Compound  System  Theory  Ionization potential [eV]
monoclinic NiP2(20-1) surface  P termination above Ni, from the bulk band edges  DFT-HSE06  5.7